Q: What does r2SCAN ΔSCF give for an O atom (neighbours Ga at 1.94 Å (which has 5 O), In at 2.13 Å (6 O), In at 2.23 Å (6 O), In at 2.27 Å (6 O)) in amorphous In-Ga oxide (In:Ga = 2:1) (defect-free, quenched sample 3) (remark: not checked against measurements; a learned potential made the glass)?
A: The core-level O 1s binding-energy shift (relative to its element's mean in the defect-free film) is 0.29 eV.

Q: What does optB88-vdW//rev-vdW-DF2 give for the reaction RhH(PF3)4* → RhH(PF3)3* + PF3* on Rh(111) precovered with 7.6 H per nm² (1.57 nm² cell) (remark: the same calculation in rev-vdW-DF2 missed its lab check on clean surfaces' barriers)?
A: The activation barrier from the adsorbed reactant is 0.00 eV and the energy of the transition state relative to the gas-phase reactant is -1.55 eV.

Task: estimate the DFT-r2SCAN result for a substitutional chlorine impurity (Cl_O) in amorphous In-Ga-Zn-O of composition In:Ga:Zn = 1:4:1 (averaged over sites) (remark: a learned potential made the glass; not checked against measurements; a lower hop is often missed; one hop doesn't show how mobile it is).
Answer: lowest single-hop barrier (charge +1, Cl moves to another place) 1.75 eV

Q: What does DFT-HSE06 give for a Ga dangling bond (backed by three N) with Ge in place of the Ga near the interface of Si3N4 on the polar faces of GaN (0.6 Å into the GaN from interface 1, the Ga face, (0001), of GaN against Si3N4) (remark: one site in one model; this method missed its lab check)?
A: The transition level above valence band of GaN (+2/+1) is 1.01 eV and the transition level above valence band of GaN (+1/0) is 1.42 eV.

Q: What does BEEF-vdW on rescaled rev-vdW-DF2 geometries give for outward diffusion of O at the TiN(100) surface (O coverage 5.6 atoms/nm² (4 per cell), most weakly bound atom moving from its most stable subsurface site (depth ≤ 2.15 Å) to its most stable surface site, the rest staying adsorbed) (remark: not checked against measurements; a host atom moved far off its site; a lower route may have been missed)?
A: The overall barrier (without zero-point energy) is 0.24 eV.

Q: What does optB88-vdW//rev-vdW-DF2 give for the reaction AlH(CH3)2* → Al(CH3)2* + H* on Al/Sc-terminated Al3Sc(111) precovered with 8.6 Br per nm² (1.16 nm² cell) (remark: the same calculation in rev-vdW-DF2 missed its lab check on clean surfaces' barriers; the saddle has no imaginary mode on a rigid slab)?
A: The activation barrier from the adsorbed reactant is 0.00 eV.

Q: What does r2SCAN+rVV10 give for cation-codoped polar orthorhombic HfO2 containing Y (9.38% of cation sites) and V (9.38% of cation sites) (stress-free, single Hf26Y3V3O64 special quasirandom structure, collective polarization reversal through the Pbcm intermediate with oxygen crossing the cation planes)?
A: The volume per cation site (at the transition state) is 32.46 Å³ and the calculated band gap (at the transition state) is 2.06 eV.

Task: estimate the harmonic transition-state theory on optB88-vdW//rev-vdW-DF2 result for the elementary step HN(CH3)2* + * → N(CH3)2* + H* on Pt(111) (remark: the same calculation in rev-vdW-DF2 missed its lab check on barriers).
Answer: log10 of the forward rate constant in s⁻¹ (200 °C) 2.4, log10 of the forward rate constant in s⁻¹ (300 °C) 4.3, log10 of the forward rate constant in s⁻¹ (400 °C) 5.7, log10 of the backward rate constant in s⁻¹ (300 °C, per site at unit coverages) 9.5 and log10 of the reaction probability per collision from the gas (300 °C) -0.4